Calculated properties

Compound; Case; Theory; Remark; Valence-band maximum relative to that of the wurtzite phase, aligned at the anions [eV]; Lowest unoccupied level relative to that of the wurtzite phase, aligned at the anions [eV]
magnesium and tin co-doped AlN, rocksalt phase, at 8.33% and 8.33% of the cation sites, respectively; unstressed, disorder represented by a single Al₄₀Mg₄Sn₄N₄₈ quasirandom cell; HSE06 on r2SCAN+rVV10 geometries; not checked against measurements; 0.42; 1.39
zb-Zn₀.₆₇Mg₀.₃₃O:Ce with Ce on 2.08% of cation sites and compensating cation vacancies on 2.08%; unstressed, disorder represented by a single Zn₃₀Mg₁₆CeO₄₈ quasirandom cell; HSE06 on r2SCAN+rVV10 geometries; not checked against measurements; -0.05; -0.08
gallium and yttrium co-doped AlN, rocksalt phase, at 4.17% and 4.17% of the cation sites, respectively; unstressed, disorder represented by a single Al₄₄Ga₂Y₂N₄₈ quasirandom cell; HSE06 on r2SCAN+rVV10 geometries; not checked against measurements; 0.86; 0.70
Al₀.₇₅Sc₀.₂₅N:Si,C (layered hexagonal, planarity enforced, Si = 8.33% of cations, C = 8.33% of anions); unstressed, disorder represented by a single Al₃₂Sc₁₂Si₄C₄N₄₄ quasirandom cell; HSE06 on r2SCAN+rVV10 geometries; not checked against measurements; 0.84; -0.23